Compound & Symmetry & Case & Theory & Remark & Result \\
\hline
MoAl$_2$(010) & Cmmm & slab thickness = 12.1 Å & PBE & - & density of electronic states g(E) within roughly 0.2 eV on either side of the Fermi level 0.930 states/eV per atom \\
ordered AlAs$_{0.6}$Sb$_{0.4}$ & Cm & - & PBEsol & doubtful & harmonic average of the effective mass of holes over crystal directions 0.212 m_0 \\